Simulation summary

r2SCAN-D4//PBE0-D3(BJ) predicts that the gas-phase reaction AlMeCl2(NMe3) → AlMeCl2 + NMe3 (remark: this method missed its lab check) has a BDE at 298 K of 153.8 kJ/mol. CCSD(T)//PBE0-D3(BJ) gives the gas-phase reaction ZnH(CF3) → ZnH + CF3 (remark: the same calculation in ωB97M-V missed its lab check) a BDE at 298 K of 319.8 kJ/mol. ωB97M-V//PBE0-D3(BJ) gives the gas-phase reaction RuCp(dmpd) → RuCp + dmpd (dmpd: 2,4-dimethylpentadienyl) (remark: not checked against measurements; unsure, as CCSD(T) disagrees) a BDE at 298 K of 500.0 kJ/mol, a ΔGr at 298 K and 1 bar of 434 kJ/mol, a ΔGr at 500 K and 1 bar of 390 kJ/mol and a ΔGr at 700 K and 1 bar of 346 kJ/mol. CCSD(T)//PBE0-D3(BJ) gives the gas-phase reaction Hf(tBu)Cl3 → HfCl3 + tBu (remark: not checked against measurements) a BDE at 298 K of 284.0 kJ/mol.